Simulation summary

r2SCAN run on lanthanum zirconium oxide [Cmc2_1, #36] finished: hole mass parallel to the c-axis = 3.1 m₀, b-axis hole effective mass = 12 m₀, mh* along a = 18 m₀
r2SCAN run on Pt5Pd6Rh [Immm, #71] finished: ⟨V_Bader⟩(Rh) = 14.2 Å^3, ⟨V_Bader⟩(Pd) = 14.0 Å^3, ⟨V_Bader⟩(Pt) = 16.4 Å^3